Compound  Symmetry  System  Theory  Remark  Result
bixbyite Y2O3  -  fluorine replacing oxygen complexed with aluminum replacing yttrium, charge +1, on the Y site with 6 O at 2.25 to 2.33 Å, atom: Y with 5 O at 2.21 to 2.41 Å and 1 F at 2.31 Å, 2.3 Å from the defect  r²SCAN ΔSCF  such values missed their lab check, which had only other elements  ΔEB(Y 3d) relative to the same site in the perfect lattice 0.68 eV; Y 3d core-level binding energy shift relative to the average over Y sites in the perfect crystal 0.76 eV; Y 3d BE shift due to initial-state effects, relative to the same lattice site in the pristine bulk 0.67 eV; core-hole screening component of the yttrium 3d XPS chemical shift vs. the same crystallographic site in the defect-free crystal 0.01 eV
hexagonal La2O3  P-3m1  Y on La's site next to a vacancy of O, charge 0, on the O site with 6 La at 2.73 Å, atom: Y with 6 O at 2.22 to 2.80 Å, part of the defect  r²SCAN ΔSCF  such values missed their lab check, which had only other elements; less sure, as charge may have moved towards the hole  Y 3d BE shift referenced to the yttrium-on-lanthanum defect with charge 0 -0.58 eV; final-state contribution to the Y 3d core-level shift relative to Y on the La site in charge state 0 -0.45 eV